{"formula": "orthorhombic TiCo (001)", "sg": "Cmcm, no. 63", "case": "4.0-Å-thick slab", "xc": "PBEsol", "surface formation energy [J/m2]": 2.28}
{"formula": "TbNi2B2C", "sg": "I4/mmm", "case": "(100) surface, 7.0 Å film", "xc": "PBEsol", "surface formation energy [J/m2]": 2.45}
{"formula": "tetragonal CaMgLa₂ (110)", "sg": "P4/mmm, no. 123", "case": "11.3-Å-thick slab", "xc": "PBEsol", "surface formation energy [J/m2]": 0.76}
{"formula": "tetragonal ZrTiGe (001)", "sg": "I4/mmm, no. 139", "case": "7.4-Å-thick slab", "xc": "PET-OMat-S (machine-learned potential)", "surface formation energy [J/m2]": 1.42}
{"formula": "tetragonal Ta₂NbGa₂ (100)", "sg": "P4/mbm, no. 127", "case": "3.4-Å-thick slab", "xc": "r2SCAN", "surface formation energy [J/m2]": 2.66}
{"formula": "monoclinic Sr₂AgAl (010)", "sg": "P2₁/m, no. 11", "case": "4.7-Å-thick slab", "xc": "r2SCAN", "surface formation energy [J/m2]": 0.62}
{"formula": "SrPtPoO6", "sg": "P312", "case": "(11-20) surface, 10.8 Å film", "xc": "PET-MAD-S 1.6 (machine-learned potential)", "surface formation energy [J/m2]": 1.25}
{"formula": "V₂GaC MAX phase (101̄0)", "case": "12.6-Å-thick slab", "xc": "r2SCAN+SOC", "remark": "doubtful: it includes the strain energy of another functional's geometry", "surface formation energy [J/m2]": 3.10}
{"formula": "monoclinic BiGaO₃ (001)", "sg": "P2₁/c, no. 14", "case": "7.5-Å-thick slab", "xc": "r2SCAN+rVV10", "surface formation energy [J/m2]": 0.62}
{"formula": "tetragonal ScCo₂BSi (100)", "sg": "I4mm, no. 107", "case": "7.2-Å-thick slab", "xc": "GAM", "remark": "doubtful: it includes the strain energy of another functional's geometry", "surface formation energy [J/m2]": 2.61}
{"formula": "orthorhombic ZrNiGe (100)", "sg": "Pnma, no. 62", "case": "13.0-Å-thick slab", "xc": "LDA", "remark": "doubtful: it includes the strain energy of another functional's geometry", "surface formation energy [J/m2]": 2.46}
{"formula": "CaSc4Ga5", "sg": "P4/mmm", "case": "(110) surface, 9.5 Å film", "xc": "PBEsol", "surface formation energy [J/m2]": 1.14}
{"formula": "monoclinic TlInSe (100)", "sg": "C2/m, no. 12", "case": "10.8-Å-thick slab", "xc": "r2SCAN", "surface formation energy [J/m2]": 0.20}
{"formula": "CuSnBiTe3", "sg": "P21/m", "case": "(010) surface, 8.5 Å film", "xc": "r2SCAN", "surface formation energy [J/m2]": 0.21}
{"formula": "Zr6C3N2", "sg": "C2/m", "case": "(110) surface, 14.1 Å film", "xc": "SG4", "remark": "doubtful: it includes the strain energy of another functional's geometry", "surface formation energy [J/m2]": 2.67}
{"formula": "tetragonal CoGa₂ (100)", "sg": "I4/mmm, no. 139", "case": "7.9-Å-thick slab", "xc": "TM", "remark": "doubtful: it includes the strain energy of another functional's geometry", "surface formation energy [J/m2]": 1.66}